First-principles data

compound	space group	system	method	remark	result
SeOCl$_2$	P2$_1$/m	-	DFT-LDA	-	calculated energy band gap 3.1 eV
CaCuAs	P4/nmm	-	r²SCAN	-	ΔH$_f$ -0.9 eV atom⁻¹
Mg$_2$Al$_2$ZnS$_6$	C2/m	-	r²SCAN	-	average Zn-site bond length (6 nearest neighbors) 2.532 Å
SrHfF$_6$	R$\bar{3}$	-	r²SCAN	doubtful	hole effective mass (harmonic mean over directions) 6.341 m_0
ZrIrGa$_5$	P4/mmm	+1% biaxial strain in the (001) plane	r²SCAN	-	lattice parameter a 4.264 Å; lattice parameter c 6.630 Å; volumetric mass density 8.707 g cm⁻³; mean nearest-neighbour (NN) spacing 2.633 Å; shortest Ir–neighbor distance in the first coordination shell 2.529 Å; longest Ir bond length in the first coordination shell 2.529 Å
Bi2SbGaS6	R3m	-	HSE06+D3(BJ)	-	calculated direct gap E$_g$,dir 1.145 eV
BiMoN$_3$	Ama2	-1% uniaxial strain along [100]	r²SCAN	-	average electron effective mass 0.45 m_0
NiWAs$_2$	P6$_3$/mmc	-	PET-OMat-S (machine-learned potential)	-	V/N 16 A^3/atom
ZnO2	Pa-3	+3% uniaxial strain along [110]	r²SCAN	-	calculated direct gap E$_g$,dir 2.874 eV
Hf$_2$CoIn	P4/mmm	spins ferromagnetic	GGA-PBEsol	-	V/N 18 A^3/atom
Ca$_5$Pb$_4$Al	P4/mmm	at 2 GPa	GGA-PBEsol	-	V/N 27 A^3/atom
LiHg$_2$TlS$_4$	I$\bar{4}$2m	-	GGA-PBEsol	-	ΔH$_f$ -0.4 eV atom⁻¹
CaSrPBr	R3m	-	r²SCAN	-	V/N 30 A^3/atom
Mg4CuGa	I422	at 2 GPa	GGA-PBEsol	-	density of states within about 0.2 eV of the Fermi energy 0.373 states/eV per atom
MgHf$_2$Ni$_9$	P4/mmm	+2.4% biaxial strain in the (001) plane	r²SCAN	-	density of states within about 0.4 eV of the Fermi energy 0.612 states/eV per atom; degree of spin polarisation around E$_F$ -38.94 %; largest atomic spin magnetic moment 0.538 Bohr magnetons; half-trace of the in-plane stress tensor (compression negative) 5.249 GPa
Hg5ZnS2Te4	P3m1	-1% uniaxial strain along [1-100]	r²SCAN	-	average lateral strain 0.356 %